Calculated properties

formula; symmetry; system; functional; remark; result
c-[CH₂CH₂CH₂CHCH] adsorbed on Ni₂Al₃(10-11) with Al termination; -; -; rev-vdW-DF2; this method missed its lab check on binding energies; "G_ads (harmonic), 10 Pa, 200 °C -0.32 eV; G_ads (harmonic), 10 Pa, 300 °C -0.04 eV; G_ads (harmonic), 10 Pa, 400 °C 0.23 eV"
amorphous In-Ga-Zn-O (In:Ga:Zn = 1:2:1); -; "In atom (bonded to 6 O; 3.63 Å from the defect) at interstitial H (charge -1; as H on metal; nearest metals Zn at 1.6 Å, Ga at 1.8 Å, Ga at 2.6 Å, Ga at 3.2 Å and In at 3.2 Å)"; r²SCAN; "not checked against measurements; a learned potential made the glass; usually not the lowest form at this charge; includes a lasting rearrangement of the glass; without the cell's charged background, about 0.2 eV higher per unit of positive charge; with the core hole its sign may differ"; "initial-state contribution to the In 1s binding energy shift from the average over In atoms in the defect-free film -0.01 eV; initial-state indium 1s core-electron binding energy minus that of the same atom without the defect 0.24 eV"
Ag substituting for Cu at the Σ5 (310)[001] symmetric tilt grain boundary in fcc Cu; -; one Ag atom per 0.20 nm² of boundary, pulled along its normal at 0 K with the lateral lattice held, 40-site bicrystal 3.6 Å across at its narrowest with boundaries 12 Å apart, strain counted from the clean bicrystal's length; r²SCAN; -; "length of the Cu–Cu bond that lengthens most under the load, at the highest stress 3.27 angstrom; radius of the largest void at peak stress, measured to the nearest nucleus 2.2 angstrom; max. lateral slip, neighbouring atoms, at peak stress 0.4 angstrom"
aqueous-phase Si–Cl bond cleavage by H2O in a Si(SiH₃)₃–Cl cluster representing silicon after halogen etching; -; 2 additional explicit water molecules, pure water, associative mechanism; DLPNO-CCSD(T)/CBS//B3LYP-D4 plus ωB97M-V/SMD solvation; "this method missed its lab check; the change with temperature is unreliable"; "decadic logarithm of the Eyring–Polanyi rate per bond in s⁻¹ at 80 °C in neat water 4.3; decadic logarithm of the Eyring–Polanyi rate per bond in s⁻¹ at 160 °C in neat water 4.2"
monoclinic ZrO₂; P2₁/c, monoclinic; titanium-for-zirconium substitution complexed with a silicon-for-zirconium substitution, charge +1, spin 1/2, about C1 symmetry, nucleus: Zr with 7 O at 2.04 to 2.28 Å, 2.18 Å from the atom with the most spin; HSE; a lower, rearranged state exists; "⁹¹Zr quadrupole coupling constant CQ -31.0 MHz; η_EFG 0.20; integrated spin magnetization in the atom's Voronoi volume -0.003 electrons; s contribution to the site's PAW-sphere spin magnetisation -0.001 electrons; d contribution to the site's PAW-sphere spin magnetisation -0.004 electrons"
V_O–S pair near the orthorhombic Hf₀.₅Zr₀.₅O₂(100)/amorphous SiO₂ heterointerface; -; 0.3 Å deep in the o-phase Hf₀.₅Zr₀.₅O₂, relative to interface 1; r²SCAN; "one site in one model; shallow levels aren't counted; a charge that is stable in HSE06 wasn't tried in r2SCAN"; "equilibrium defect charge state for EF at the orthorhombic Hf₀.₅Zr₀.₅O₂ VBM 2 e; q_stable at EF = E_CBM of orthorhombic Hf₀.₅Zr₀.₅O₂ 0.00 e"
gas-phase ion-pair formation e⁻ + WCl5(NHtBu) → WCl5⁻ + NHtBu⁺ (rearranged) + e⁻; -; -; ωB97M-V//ωB97X-D3(BJ); "not checked against measurements; far from the other functionals"; thermodynamic energy threshold E_thr at 0 K 3.33 eV
the transition state of the gas-phase oxidative addition RhCl(PF3) + HF → RhHClF(PF3); -; singlet path; ωB97X-D3(BJ); -; "breaking F–H bond length 1.35 angstrom; Mayer bond order of the breaking F–H bond 0.31; d(Rh–F) of the forming bond 2.04 angstrom; Mayer bond order of the forming Rh-F bond 0.45; d(Rh–H) of the forming bond 1.56 angstrom; Mayer bond order of the forming Rh-H bond 0.65"
H_i near SiO₂/4H-SiC on the polar (0001) and (0001̄) faces (model 3); -; 4.7 Å into the 4H-SiC from interface 2, the C face, (000-1), of 4H-SiC against SiO2, bonded to 1 C at charge +1, bonded to 3 Si at charge -1; r²SCAN; "one site in one model; a metastable level in HSE06; the same calculation in HSE06 missed its lab check"; "Et − Ev (+1/0), 4H-SiC 1.92 eV; Et − Ev (0/-1), 4H-SiC 0.93 eV"
GaAs; -; gallium monovacancy complexed with a sulfur-for-arsenic substitution, -2 charge state, C_3v configuration; HSE06 at r2SCAN's lattice; -; S–Ga separation averaged over 3 neighbours of the defect's sulfur atom (64-site supercell, single-k-point sampling) 2.378 angstrom
tetragonal TiSrO₃; I4/mcm, tetragonal; tungsten-for-titanium substitution, total magnetic moment 0 μB for q = +2 and 1 μB for q = +1; DD-r2SCAN; "depends on the cell's size; may include a distortion of the host itself; from an extrapolated curve; such barriers missed their lab check, and real ones can be far lower"; "Eb,n (classical, CC diagram, q = +2 before capture) 0.04 eV; Eb (Marcus), electron capture, q = +2 0.06 eV"
Si-O bond breaking by H2O in the water-solvated SiF₃-OSi(OH)₃ cluster model of SiO₂; -; alternative associative route rather than the lowest found, in neat water with 6 additional explicit waters; LC-ωPBE-D3(BJ)/SMD//B3LYP-D4; "this method missed its lab check; rough, as a constrained structure stands in for a saddle"; Gibbs energy of activation at 25 °C taken as the largest increase from the reactants or any preceding minimum 35.5 kJ mol⁻¹
low-density non-crystalline InGaZnO₄ (mass density 4.75 g/cm³); -; "O atom (neighbours Ga at 1.89 Å (which has 4 O), Zn at 2.00 Å (2 O), Zn at 2.13 Å (4 O), In at 2.21 Å (5 O); 2.5 Å from the defect) at an O vacancy (charge 0; the missing O was bonded to 2 In and 1 Zn; nearest metals Zn at 1.6 Å, In at 1.9 Å, In at 2.5 Å, Ga at 3.0 Å and Ga at 3.5 Å)"; LAK with a full core hole on r2SCAN geometries; "such values missed their lab check; a learned potential made the glass"; "O K-edge XAS onset shift vs. the same atom in the defect-free structure -0.57 eV; centre-of-gravity shift of the O K-edge absorption spectrum with respect to the same atom in the defect-free cell -0.07 eV"
the aqueous conversion of [Al(C9H6NO)(H2O)4]²⁺ (octahedral, singlet, ligand bound by 1 phenolic O and 1 ring N) to [Al(C9H7NO)(OH)(H2O)4]²⁺ (octahedral, singlet, ligand bound by 1 phenolic O, protonated at ring N); -; "balanced by liquid water; ligand, in any protonation state: 8-hydroxyquinolinate"; PBE0-D3(BJ)/SMD//B3LYP-D4 with no outer waters; not checked against measurements; ΔG⦵ at 25 °C 8.0 kJ mol⁻¹
zircon-type HfSiO₄; -; manganese-for-hafnium substitution, charge +2, spin 5/2, about Cs symmetry, nucleus: O with 1 Si at 1.64 Å and 1 Hf at 2.15 Å, 2.83 Å from the atom with the most spin, mean of 2 alike; r2SCAN on HSE06 geometries; -; "¹⁷O CQ -8.63 MHz; integrated spin magnetization in the atom's Voronoi volume 0.576 electrons"
GaN; -; gallium monovacancy complexed with a zinc-for-gallium substitution, spin state with total moment 2 μB for defect charge 0 and 3 μB for defect charge -1, metastable form of the defect at charge 0; HISS; "the same atoms are lower as another defect; may be a broken-symmetry spin state; the spin is unsure; such values missed their lab check"; photoluminescence linewidth at 0 K for recombination of a valence-band hole with the defect in charge state -1 0.43 eV